fluorinated anatase TiO2(101), with 5.2 terminal F and 5.2 bridging F per nm², after adsorbing 5.2 HF per nm², 1.16 nm² cell by r2SCAN+rVV10 (remark: a rebuilt layer, which a real surface needn't reach; from a provisional projection) → mean H-O ICOHP (added H bonded to 1 O) -9.57 eV, mean H-O bond order ICOBI (added H bonded to 1 O) 0.74
initially bare m-ZrO2(-111) after adsorption of 10.5 HBr/nm², 1.33 nm² cell by r2SCAN+rVV10 (remark: a rebuilt layer, which a real surface needn't reach; from a provisional projection) → mean H-O ICOHP (added H bonded to 1 O) -8.20 eV, mean H-O bond order ICOBI (added H bonded to 1 O) 0.66
HCl-covered hexagonal La2O3(0001) (7.5 HCl per nm², starting from the bare surface), 1.20 nm² cell by r2SCAN+rVV10 (remark: a rebuilt layer, which a real surface needn't reach; from a provisional projection) → mean H-O ICOHP (added H bonded to 1 O) -9.45 eV, mean H-O bond order ICOBI (added H bonded to 1 O) 0.77
initially bare m-WO3(001) after adsorption of 1.8 HF/nm², 1.08 nm² cell by r2SCAN+rVV10 (remark: from a provisional projection) → mean H-O ICOHP (added H bonded to 1 O) -9.16 eV, mean H-O bond order ICOBI (added H bonded to 1 O) 0.74